Computed values

| Crystal | Symmetry | System | Method | Remark | Result |
|---|---|---|---|---|---|
| amorphous 1:3:2 indium-gallium-zinc oxide | - | In atom (neighbours O at 2.05, 2.09, 2.10 and 2.16 Å; nearest metal Ga at 3.17 Å; 2.1 Å from the defect) at an O vacancy (charge +2; the missing O was bonded to 2 In, 1 Ga and 1 Zn; nearest metals In at 2.1 Å, Ga at 2.2 Å, Zn at 2.5 Å, Zn at 3.6 Å and In at 3.6 Å) | HSE06 ΔSCF on r2SCAN geometries | not checked against measurements; a learned potential made the glass; without the cell's charged background, about 0.2 eV higher per unit of positive charge | EB(In 3d) − ⟨EB(In 3d, defect-free film)⟩ 0.36 eV |
| second transition state in the aqueous cleavage of the Si-N bond of Si(NH2)3-NHSi(NH2)3 (a cluster model of silicon nitride) by HF with H3O⁺ | - | 3 further explicit waters, etchant at 1 mol/L, its parts already together, associative path; at this point: H transfer | B3LYP-D4/C-PCM | - | silicon–nitrogen separation along the bond to the leaving group 1.732 Å; abs(ν_imag) 464 cm^-1 |
| wurtzite InN | P6_3mc | Si_N center | HSE06 | this charge state isn't settled | d_min(Si–N), q = +4 1.75 Å; off-center displacement of Si (charge state +4) 3.08 Å |
| H_i in a-In-Ga-Zn-O (In:Ga:Zn = 1:1:4) | - | two H–Zn bonds (1.59 Å, 2.25 Å), first O neighbour of H at 2.54 Å, defect in the -1 charge state | r2SCAN | a learned potential made the glass; this method's wavenumbers just missed their lab check | highest harmonic vibrational frequency of H 1544 cm^-1; Bader charge of H -0.41 e |
| gas-phase reaction RhCp(vtms)(CO) → RhCp(CO) + SiMe3(vinyl) | - | vtms: vinyltrimethylsilane | PBE0-D3(BJ) | not checked against measurements; a ground state's spin is unsure | bond dissociation enthalpy at 298 K 207.9 kJ mol⁻¹; ΔS(298 K, 1 bar) for the reaction 204 J/(mol K) |
| coherently strained Nb on Pt(111) | - | - | PBEsol | the same calculation in r2SCAN+rVV10 missed its lab check on wetting | energy cost per film atom of growing monolayer 1 from strain-free bulk metal (negative when wetting is favoured) -0.13 eV; energy cost per atom of growing monolayer 2 from strain-free bulk metal 0.03 eV; energy cost per atom of growing monolayer 3 from strain-free bulk metal 0.27 eV; change in surface energy on adding the first monolayer, relative to the bulk metal -0.32 J m⁻²; energy per atom to bury the first monolayer beneath the top substrate layer -1.33 eV |
| Rh | Fm-3m | I_i center, I at its most stable position, relative to I2 gas | RPBE on rescaled r2SCAN geometries | not checked against measurements; the small cell strains the interstitial, raising its energy | E_sol (no ZPE) 7.95 eV; solution energy including r2SCAN zero-point energy 7.98 eV |
| gas-phase reaction GeH2(PMe3) → GeH2 + PMe3 | - | - | a collision-limit estimate on ωB97M-V//PBE0-D3(BJ) | not checked against measurements | log10 k∞ (s⁻¹), upper bound, 200 °C 2.2; log10 k∞ (s⁻¹), upper bound, 300 °C 4.8; log10 k∞ (s⁻¹), upper bound, 400 °C 6.6 |